DFT (r2SCAN) gives an In atom (bonded to 5 O; 2.67 Å from the defect) at interstitial H (charge +1; as a hydroxyl; nearest metals Zn at 2.2 Å, In at 2.5 Å, In at 2.6 Å, Ga at 2.6 Å and In at 2.7 Å) in amorphous InGaZnO4 (remark: not checked against measurements; a learned potential made the glass; without the cell's charged background, about 0.2 eV higher per unit of positive charge; with the core hole its sign may differ) an initial-state In 1s core-level binding energy shift relative to the In average in the defect-free film of 0.30 eV and an In 1s BE shift (initial state only, same atom, defective minus pristine) of 0.23 eV.